Calculated properties

Q: What does one-shot HSE06 on r²SCAN+rVV10 orbitals and geometries give for a substrate-free HfO₂ film with a thickness of 6 cation layers, cut parallel to the (011) plane of the polar Pca21 crystal (polar axis c, with 1 × (OH⁻ added on the positive face and H⁺ added on the negative face) per 37 Å² cell) (remark: not checked against measurements; sensitive to the arrangement of H; the k-mesh can miss a band edge)?
A: The E_vac − E_CBM(bulk) at the positive polar face is 1.93 eV and the bulk-based EA of the negatively polarized surface is 0.75 eV.

Task: estimate the HSE06 on r²SCAN geometries result for an In atom (bonded to 5 O; 3.55 Å from the defect) at an O vacancy holding one H (charge +1; as H on metal; the missing O was bonded to 2 In, 1 Ga and 1 Zn; nearest metals Ga at 1.9 Å, In at 2.4 Å, In at 2.5 Å, Zn at 2.6 Å and In at 3.4 Å) in amorphous multicomponent oxide with In, Ga and Zn cations in a mole ratio of 3:1:1 (remark: such values missed their lab check, which had only other elements; a learned potential made the glass).
Answer: ¹¹⁵In nuclear quadrupole coupling constant (C_Q) 198 MHz

Task: estimate the transition-state theory on rev-vdW-DF2//r²SCAN+rVV10 result for the reaction [C5H7O2]* + RuO4 → [C5H7O2]O2RuO2* at a full inhibitor layer of acetylacetone (enol) (bound by Hacac → C5H7O2* + ½ H2; 3.4 per nm²) on TiN(100) (clean surface) (1.78 nm² cell, gas at 10 Pa) (remark: not checked against measurements; each molecule is taken to wait as the bound ion; its electronic state is in doubt; the adsorbed precursor is ionized, so this holds only at about one per cell; with estimated vibrations).
Answer: base-10 logarithm of the unimolecular rate constant from the adsorbed state in s⁻¹ at 250 °C -0.3

Q: What does ωB97X-D3(BJ) give for an intermediate of the gas-phase silylation Rh(hfac)(CO)2 + Si2H6 → Rh(SiH3)(CO)2 + SiH3OC(CF3)(CHC(CF3)(O)) (singlet, whose only reacting bonds are the old Rh-O and the new Rh-Si; hfac: hexafluoroacetylacetonate)?
A: The entropy relative to the separated reactants at 298 K and 1 bar is -153.0 J/(mol K), the internuclear distance R(Rh–Si) of the additional bond between the two reactant fragments is 2.35 angstrom, the MBO of the extra Rh–Si bond between the two reactants is 0.87 and the sum of Hirshfeld atomic charges Σq over the fragment from reactant 1 is 0.10 e.

Task: estimate the scalar-relativistic MP2 result for an isolated pair of neutral Mo and Hf atoms (lowest electronic state found, relative to the separate atoms) (remark: not checked against measurements; lacks spin-orbit coupling, which matters here).
Answer: potential energy of interaction with the atoms 1.2 Å apart 71.37 eV and potential energy of interaction with the atoms 1.3 Å apart 40.73 eV

Task: estimate the ωB97M-V//r²SCAN+rVV10 result for the etch step (*O)SiF3 + HCl(g) → *OH + SiClF3(g) (HCl breaking the last Si-O back bond; once the site has reacted with 2 HF) on amorphous SiO₂ surface with 4.1 OH nm⁻² (at a site where one Si atom starts bonded to F at 1.57, F at 1.57, F at 1.57, O at 1.59 Å, 1.45 nm² cell) (remark: not checked against measurements; a better way to the gas may need less; one patch of a glass that a learned potential made; one site of one small amorphous model; the surface is metastable, as it has a lower form).
Answer: energy to desorb the gaseous product 0.36 eV

Q: What does PBEsol on HSE06 geometries give for a substitutional Sb atom complexed with the C interstitial in diamond cubic elemental silicon (charge 0, spin 1/2, about Cs symmetry, nucleus: Si with 1 C at 1.80 Å and 3 Si at 2.33 to 2.41 Å, 3.08 Å from the atom with the most spin) (remark: the isotropic part lacks core polarization)?
A: The ²⁹Si isotropic hf coupling (A_xx + A_yy + A_zz)/3 is -54.8 MHz and the anisotropic part b of the silicon-29 hyperfine interaction (where A∥ = a + 2b) is -1.19 MHz.

Q: What does ωB97X-D3(BJ) give for gaseous SnF4(PMe3)⁻ (doublet, anion of: tetrafluoro(trimethylphosphine)tin)?
A: The zero-point vibrational energy is 3.294 eV.

Q: What does rev-vdW-DF2 give for Mo(cyclo[CCHCHCHCHCH])(CO)3 adsorbed on Mo(110) precovered with 11.4 O per nm² (1.75 nm² cell) (remark: this method missed its lab check on clean surfaces; the layer has a lower arrangement that the search missed)?
A: The energy of formation from Mo(s), CH₄(g), H₂O(g) and H₂(g) is 11.52 eV and the coverage-induced change in adsorption energy from the clean surface (positive if weaker) is 4.06 eV.

Task: estimate the r²SCAN+rVV10 result for wz-Al₀.₈₃Sc₀.₁₇N with O impurities on 12.5% of anion lattice sites, compensated by vacancies on 4.17% of cation lattice sites (stress-free, one quasi-random Al38Sc8N42O6 cell).
Answer: density 3.281 g/cc, effective polar phonon frequency perpendicular to the c axis 637 cm^-1 and effective polar-mode frequency along the c-axis 470 cm^-1

Q: What does LAK on r²SCAN geometries give for GaAs (F-43m) with Mg replacing 3.7% of the Ga atoms (8.1×10²⁰ cm⁻³) (periodic array of neutral dopants, at the undoped r2SCAN lattice, no spin-orbit coupling) (remark: not checked against measurements)?
A: The ratio of free-hole concentration to dopant concentration is 1.

Task: estimate the PBE0-D3(BJ)//ωB97X-D3(BJ) result for the gas-phase ion-pair formation e⁻ + Zr(O)H → ZrH⁺ + O⁻ + e⁻ (remark: not checked against measurements).
Answer: E_th (thermochemical, 0 K) 13.00 eV

Q: What does r²SCAN+rVV10 give for the reaction Si-H + H2O → Si-OH + H2 of one molecule with one Si-H bond in a-SiC:H with 42 at.% H (modeled as Si₄₀C₄₄H₆₀) (at one 1.48 Å bond picked as typical, with the attacked Si bonded to H at 1.48, C at 1.92, C at 1.93 and C at 2.03 Å, and the leaving H to 1 Si) (remark: barely checked against measurements; the glass is a bond-switching model; probably about 0.2 eV too low, to judge by coupled cluster on molecules)?
A: The TS energy (relative to the isolated molecule and bare glass) is 1.85 eV and the ΔE‡ relative to the molecule's lowest minimum beside the bond is 2.07 eV.

Task: estimate the r2SCAN result for NiZnSb (F-43m) (r2SCAN structure).
Answer: specific Sharvin conductance, (001) plane 0.753 ×10¹⁵ S/m², specific Sharvin conductance, (110) plane 0.741 ×10¹⁵ S/m² and specific Sharvin conductance, (111) plane 0.783 ×10¹⁵ S/m²

Task: estimate the rev-vdW-DF2 result for H2 adsorbed on Ir(111) precovered with 2.9 PF3 per nm² (1.03 nm² cell).
Answer: total net Bader charge summed over the adsorbate atoms -0.01 e, adsorption-induced work function change -0.03 eV and highest unscaled harmonic adsorbate frequency ω_max 4255 cm^-1

Q: What does r2SCAN give for a Ga atom (neighbours O at 1.84, 1.86 and 1.89 Å; H at 1.53 Å; nearest metal Zn at 2.85 Å; 1.53 Å from the defect) at an O vacancy holding one H (charge -1; as H on metal; the missing O was bonded to 2 In and 1 Ga; nearest metals In at 1.6 Å, In at 2.0 Å, In at 2.9 Å, In at 3.5 Å and Ga at 3.5 Å) in low-density a-InGaZnO₄ model with ρ = 5.24 g·cm⁻³ (remark: not checked against measurements; a learned potential made the glass; metals trap two of the electrons, and in HSE06 such forms are almost never as stable as charge +1; without the cell's charged background, about 0.2 eV higher per unit of positive charge; with the core hole its sign may differ)?
A: The initial-state ΔBE(Ga 1s) vs. the Ga mean in the defect-free film is 0.46 eV and the initial-state Ga 1s core-level binding energy shift relative to the same atom in the defect-free structure is -0.12 eV.